{"compound": "MgRh2CuB", "space_group": "P4/mmm", "method": "DFT (PBEsol)", "volume [Å³/atom]": 13}
{"compound": "YCuTl5", "space_group": "P4/mmm", "method": "SevenNet-l3i5 (machine-learned potential)", "shear modulus (Hill average) [GPa]": 8.29, "Young's modulus (Hill average) [GPa]": 23.44, "elastic constant C11 [GPa]": 52.19, "elastic constant C12 [GPa]": 40.53, "elastic constant C13 [GPa]": 41.16, "elastic constant C33 [GPa]": 55.59}
{"compound": "Al3PSb2", "space_group": "P3m1", "system": "using the Ga3PSb2 cell parameters", "method": "DFT (PBEsol)", "lowest optical phonon at the zone centre (negative if imaginary) [cm⁻¹]": 32.45}
{"compound": "MgHg2ZnS4", "space_group": "P3m1", "method": "DFT (r2SCAN)", "remark": "without LO-TO splitting", "top optical phonon [cm-1]": 367}
{"compound": "Ca4Au", "space_group": "Pm-3m", "system": "using the Ca4Ni cell parameters", "method": "DFT (LDA)", "density of states within about 0.2 eV of the Fermi level [states/eV per atom]": 0.883}
{"compound": "Ca2Rh3Al", "space_group": "R-3m", "method": "PET-OMat-S (machine-learned potential)", "elastic constant C44 [GPa]": 31.79, "Poisson's ratio (Hill average)": 0.317, "longitudinal speed of sound in a polycrystal [km/s]": 5.061, "transverse speed of sound in a polycrystal [km/s]": 2.621, "elastic Debye temperature [K]": 332.2}
{"compound": "MgPtGa3", "space_group": "I4mm", "method": "PET-OMAD-S (machine-learned potential)", "elastic constant C44 [GPa]": 33.35, "Poisson's ratio (Hill average)": 0.351}
{"compound": "AlS", "space_group": "Pnnm", "method": "DFT (PBEsol)", "remark": "without LO-TO splitting", "top optical phonon [cm-1]": 494}
{"compound": "ZrP", "space_group": "Fm-3m", "method": "rSCAN", "energy of formation [eV/atom]": -1.5}
{"compound": "RuSn2", "space_group": "I4/mcm", "method": "PBEsol+DMFT", "largest lasting moment of a d shell in the paramagnet [μB]": 0.114, "largest instantaneous moment of a d shell [μB]": 1.457, "mass enhancement of the quasiparticles": 1.138}
{"compound": "Sc2BaSnO6", "space_group": "R3", "method": "WC", "remark": "doubtful", "hole mass (harmonic mean over directions) [m_e]": 3.134}
{"compound": "Al3PAs2", "space_group": "P3m1", "method": "GFN1-xTB (tight binding)", "elastic constant C44 [GPa]": 26.39, "Poisson's ratio (Hill average)": 0.303, "Vickers hardness (empirical estimate) [GPa]": 4.688, "longitudinal speed of sound in a polycrystal [km/s]": 5.708, "transverse speed of sound in a polycrystal [km/s]": 3.037, "elastic Debye temperature [K]": 363.2}